Q: What does PW91 give for MnTaC2 in Amm2?
A: The D(E) averaged from about 0.2 eV below to about 0.2 eV above E_F is 0.535 states/eV per atom, the Fermi velocity averaged over the Fermi surface is 3.466 10⁵ m/s, the spin polarization near E_F is -36.63 % and the max. atomic spin moment m_s is 0.971 μ_B.

Q: What does GGA-PBEsol give for Sn2SbVO6 in #25 (lattice parameters set to Sn2SbNbO6 values)?
A: The D(E) averaged from about 0.2 eV below to about 0.2 eV above E_F is 0.275 states/eV per atom, the spin polarization near E_F is 75.01 % and the max. atomic spin moment m_s is 0.476 μ_B.

Q: What does vdW-DF-cx give for HfTi3Si4 in #6?
A: The D(E) averaged from about 0.2 eV below to about 0.2 eV above E_F is 0.290 states/eV per atom.

Q: What does GGA-PBEsol give for TaMoN2 in #44 (under uniaxial strain of -2.4% in the [010] direction)?
A: The D(E) averaged from about 0.2 eV below to about 0.2 eV above E_F is 0.376 states/eV per atom, the E(ε) − E(0) is 13.45 meV atom⁻¹ and the σ (uniaxial, tension positive) is -17.46 GPa.